[r2SCAN+rVV10 with HSE06 band edges] I4/m Nb5Se4(110) on Cmcm Al2TiO5(011) (remark: this method failed a lab check: a barrier's change between two metals on one substrate): electron barrier = 0.573 eV, hole barrier = 4.15 eV
[r2SCAN+rVV10 with HSE06 band edges] Pd(110) (Fm-3m)/InSb(110) (F-43m) Schottky contact (remark: this method failed a lab check: a barrier's change between two metals on one substrate): electron barrier = -0.216 eV, hole barrier = 0.305 eV
[r2SCAN+rVV10 with HSE06 band edges] quartz-type GeO2(0001)/Cd(0001) interface: electron barrier = 0.184 eV
[r2SCAN+rVV10 with HSE06 band edges] 1L-WS2 supported on Nb(110) (remark: this method failed a lab check: a barrier's change between two contacts, against spectra): electron barrier = 0.803 eV, hole barrier = 1.26 eV
[r2SCAN with HSE06 band edges] interface between Ti5Si3 and GaSb(001) (remark: this method failed a lab check: a barrier's change between two contacts on one III–V crystal; this method failed a lab check: a barrier's change between two nitrides or other such compounds on Si or Ge): electron barrier = 0.447 eV, hole barrier = 0.0908 eV
[r2SCAN+rVV10 with HSE06 band edges] Nb3Sn(100) (Pm-3n)/Sc4C3(100) (I-43d) Schottky contact (remark: this method failed a lab check: a barrier's change between two metals on one substrate): electron barrier = 0.434 eV, hole barrier = 0.535 eV
[r2SCAN+rVV10 with HSE06 band edges] 1L-WS2 supported on NiSi2(110) (remark: this method failed a lab check: a barrier's change between two contacts, against spectra): electron barrier = 0.975 eV, hole barrier = 1.09 eV
[r2SCAN+rVV10 with HSE06 band edges] Mg(0001) (P63/mmc)/MgGeAs2(110) (I-42d) Schottky contact (remark: this method failed a lab check: a barrier's change between two metals on one substrate): electron barrier = 0.580 eV, hole barrier = 0.933 eV
[r2SCAN+rVV10 with HSE06 band edges] Im-3m Mo(100) on I4/mmm Na4OI2(001) (remark: this method failed a lab check: a barrier's change between two metals on one substrate): electron barrier = 0.742 eV, hole barrier = 2.98 eV
[r2SCAN+rVV10 with HSE06 band edges] TiN(100) (Fm-3m)/RbSmO2(0001) (R-3m) Schottky contact (remark: this method failed a lab check: a barrier's change between two metals on one substrate; 4f levels left out): electron barrier = 4.16 eV, hole barrier = 0.727 eV
[r2SCAN+rVV10 with HSE06 band edges] 1L-MoTe2 supported on Ir(100) (remark: this method failed a lab check: a barrier's change between two contacts, against spectra): electron barrier = 0.785 eV, hole barrier = 0.591 eV
[r2SCAN with HSE06 band edges] Zn on GaSb(001) (remark: this method failed a lab check: a barrier's change between two contacts on one III–V crystal; this method failed a lab check: a barrier's change between two nitrides or other such compounds on Si or Ge): electron barrier = 0.432 eV, hole barrier = 0.106 eV
[r2SCAN+rVV10 with HSE06 band edges] 1L-WSi2N4 supported on VS2 (remark: this method failed a lab check: a barrier's change between two contacts, against spectra): electron barrier = 2.34 eV, hole barrier = 0.355 eV
[r2SCAN+rVV10 with HSE06 band edges] TiB2(10-12) (P6/mmm)/Zn3Mo2O9(101) (P21/m) Schottky contact (remark: this method failed a lab check: a barrier's change between two metals on one substrate): electron barrier = 1.16 eV, hole barrier = 3.24 eV
[r2SCAN with HSE06 band edges] interface between RhGe and AlGaAs2(110) (remark: this method failed a lab check: a barrier's change between two contacts on one III–V crystal; this method failed a lab check: a barrier's change between two nitrides or other such compounds on Si or Ge): electron barrier = 0.840 eV, hole barrier = 0.900 eV
[r2SCAN+rVV10 with HSE06 band edges] ZrB2(11-20) (P6/mmm)/Ta3N5(110) (Cmcm) Schottky contact (remark: this method failed a lab check: a barrier's change between two metals on one substrate): electron barrier = 0.515 eV, hole barrier = 1.72 eV
[r2SCAN+rVV10 with HSE06 band edges] BaO-terminated BaZrO3(001)/AgMg(110) interface: electron barrier = 1.33 eV